Calculated properties

## gaseous BMeF2, name: difluoro(methyl)borane
binary-encounter-Bethe (BEB) theory on Hartree-Fock orbitals with an ωB97M-V threshold results
remark: this method missed its lab check
maximum total ionisation cross section by electron impact: 5.98 Å²

## gaseous ReMe3, name: trimethylrhenium
binary-encounter-Bethe (BEB) theory on G0W0 levels//ωB97X-D3(BJ) results
remark: not checked against measurements
maximum total ionisation cross section by electron impact: 18.2 Å²
electron energy at the peak of the ionisation cross section: 65 eV

## gaseous Si(NMe2)2(OEt), name: bis(dimethylamido)(ethoxo)silicon
binary-encounter-Bethe (BEB) theory on G0W0 levels//ωB97X-D3(BJ) results
remark: this method missed its lab check
maximum total ionisation cross section by electron impact: 28.4 Å²

## gaseous SnF4(OH2), name: aquatetrafluorotin
binary-encounter-Bethe (BEB) theory on G0W0 levels//ωB97X-D3(BJ) results
remark: this method missed its lab check
maximum total ionisation cross section by electron impact: 9.98 Å²

## gaseous Te(NMe2)2, name: bis(dimethylamido)tellurium
binary-encounter-Bethe (BEB) theory on Hartree-Fock orbitals with an ωB97M-V threshold results
remark: this method missed its lab check
maximum total ionisation cross section by electron impact: 20.2 Å²

## gaseous InH(OH), name: hydrido(hydroxo)indium
binary-encounter-Bethe (BEB) theory on Hartree-Fock orbitals with an ωB97M-V threshold results
remark: this method missed its lab check
maximum total ionisation cross section by electron impact: 6.33 Å²

## gaseous GaH(OH)2, name: hydridodihydroxogallium
binary-encounter-Bethe (BEB) theory on Hartree-Fock orbitals with an ωB97M-V threshold results
remark: this method missed its lab check
maximum total ionisation cross section by electron impact: 6.62 Å²

## gaseous NH2, name: amino radical
binary-encounter-Bethe (BEB) theory on Hartree-Fock orbitals with an ωB97M-V threshold results
remark: this method missed its lab check
maximum total ionisation cross section by electron impact: 2.49 Å²

## gaseous CHFI, name: fluoroiodomethyl radical
binary-encounter-Bethe (BEB) theory on G0W0 levels//ωB97X-D3(BJ) results
remark: this method missed its lab check
maximum total ionisation cross section by electron impact: 8.42 Å²

## gaseous Hf(NMe2)3(OEt), name: tris(dimethylamido)(ethoxo)hafnium
binary-encounter-Bethe (BEB) theory on G0W0 levels//ωB97X-D3(BJ) results
remark: not checked against measurements
maximum total ionisation cross section by electron impact: 39.4 Å²
electron energy at the peak of the ionisation cross section: 74 eV

## gaseous Hf(iPr)(NMe2)3, name: tris(dimethylamido)(isopropyl)hafnium
binary-encounter-Bethe (BEB) theory on Hartree-Fock orbitals with an ωB97M-V threshold results
remark: not checked against measurements
maximum total ionisation cross section by electron impact: 35.7 Å²
electron energy at the peak of the ionisation cross section: 75 eV

## gaseous Si(NMe2)2, name: bis(dimethylamido)silicon
binary-encounter-Bethe (BEB) theory on G0W0 levels//ωB97X-D3(BJ) results
remark: this method missed its lab check
maximum total ionisation cross section by electron impact: 20.9 Å²